| Compound | Theory | Remark | Calculated insulator gap [eV] |
|---|---|---|---|
| a-P2Zr2O9 on GaAs | dielectric-dependent PBE0 | a learned potential made the glass; this method failed its lab check | 7.615 |
| a-Tb0.7Hf0.3ON0.43 on 4H-SiC | dielectric-dependent PBE0 | a learned potential made the glass; 4f levels left out | 3.832 |
| a-Be0.5Hf0.5O0.91N0.39 on GaN | dielectric-dependent PBE0 | a learned potential made the glass | 4.786 |
| a-AlTaO4 on 4H-SiC | dielectric-dependent PBE0 | a learned potential made the glass | 6.361 |
| a-Al2Zr2O7 on 3C-SiC | dielectric-dependent PBE0 | a learned potential made the glass; this method failed its lab check | 6.334 |
| amorphous Si0.9Ge0.1O2 on InGaAs2 | dielectric-dependent PBE0 | a learned potential made the glass; this method failed its lab check | 9.244 |
| a-Ta0.9Sr0.1O2.35 on Si | dielectric-dependent PBE0 | a learned potential made the glass; this method failed its lab check | 5.734 |
| amorphous Al1O1.29N0.14 on monolayer MoTe2 | dielectric-dependent PBE0 | a learned potential made the glass; this method failed its lab check | 6.480 |
| a-Zr0.7Sc0.3O1.13N0.48 on GaN | dielectric-dependent PBE0 | a learned potential made the glass | 3.915 |
| a-Ga0.5La0.5O1.09N0.27 on 4H-SiC | dielectric-dependent PBE0 | a learned potential made the glass | 4.217 |
| amorphous Tb0.9B0.1O1.5 on 4H-SiC | dielectric-dependent PBE0 | a learned potential made the glass; 4f levels left out | 5.743 |
| amorphous Al0.8Mg0.2O1.4 on monolayer MoSe2 | dielectric-dependent PBE0 | a learned potential made the glass; this method failed its lab check | 6.983 |